Calculated properties

With r²SCAN+U, we obtain for Cr1 Li1 Mo2 O8 (space group P-1) a density of 4.03 g/cm³ and an energy above competing phases of 0 meV/atom.
Calculations on SrSi (space group Immm) with r²SCAN+rVV10 yield an elongation of the equilibrium shape of 1.17, a flatness of the equilibrium shape of 1.211, a share of the equilibrium shape on its main form of face of 46 %, a mean surface energy of the equilibrium shape of 0.71 J/m², a formation energy of a 5 nm particle of -0.358 eV per atom and a sphericity of the equilibrium shape of 0.91.
With r²SCAN+D4, we obtain for Bi1 Sb1 (space group R3m) a volume of 33.4 Å³/atom.
Calculations on Hf3 Hg1 N1 (space group Cmcm) (face: (0 1 0), rich: Hg) with DFT-r2SCAN yield a surface energy of the lowest termination of (010) at the Hg-rich limit of 1.32 J/m² and a work function of the lowest termination of (010) at the Hg-rich limit of 4.17 eV.
With r²SCAN, initial state alone, we obtain for Ga2 Mg1 Se4 (space group R-3m) (element: Se) a mean initial-state estimate of the Se 3d5/2 binding energy of 52.93 eV and a range of the initial-state estimates of Se 3d5/2 over the sites of 1.42 eV.
Calculations on ordered ZrSb$_{0.5}$As$_{0.5}$ (space group R3m) with DFT-r2SCAN yield a density of 7.03 g/cm³, an energy above competing phases of 47 meV/atom, a cohesive energy of 5.29 eV/atom and a states at Fermi level of 0.10 per eV per atom.
Calculations on Cr1 O6 Tb1 Te1 (space group P-31c) (element: Cr) with r²SCAN+U (U by linear response) (remark: 4f levels left out) yield a band gap by r2SCAN+U, with its own U and no V of 4.26 eV.
Calculations on rhombohedral Bi$_2$Te$_3$ (space group R-3m) with DFT-r2SCAN yield a calculated band gap of 0.90 eV. Measurements on it find a band gap of 0.15 eV (300 K).
With DFT-r2SCAN, we obtain for a (112) slab of CuAu-ordered In$_{0.5}$Al$_{0.5}$As (remark: on (112), with the saddle 0.69 eV below the gas) a barrier to splitting gaseous H2O in r2SCAN of 0.00 eV.
Calculations on interstitial neon in B3 Co10 Fe1 (space group Fm-3m) with DFT-r2SCAN yield a binding energy of one added Ne atom of -3.07 eV, a volume that one added Ne atom takes up of 6.5 Å³ and a change of the cell's net moment with one Ne atom added of -0.22 μB.
With DFT-r2SCAN, we obtain for the (110) surface of Co2VGa (space group Fm-3m) an adsorption energy of H by r2SCAN of -0.93 eV, an adsorption energy of OH by r2SCAN of -1.343 eV and an adsorption energy of H less that of OH by r2SCAN of 0.42 eV.
With DFT-r2SCAN, we obtain for Al40 Ga1 O96 Sc23 (space group C222) a volume of 9.9 Å³/atom.
With DFT-r2SCAN, we obtain for a (041) slab of Ca1 In1 N1 Sr1 (space group Cmcm) a surface energy of 0.76 J/m2.
Calculations on O1 Sc6 Sn2 (space group Fm-3m) with r²SCAN+rVV10 yield a largest atomic moment of 0.33 μB, a magnetisation of 0.29 T, a size of the spin polarisation at Fermi level of 27 % and a lead of parallel spins over the best other order of 10 meV per magnetic atom.
With DFT-r2SCAN, we obtain for Cu2 Mg1 Se4 Sn1 (space group I-42m) a bulk modulus of 59 GPa.
With DFT-r2SCAN, we obtain for Al20 Mo1 O48 Y11 (space group F222) a density of 4.58 g/cm³ and a cohesive energy of 6.72 eV/atom.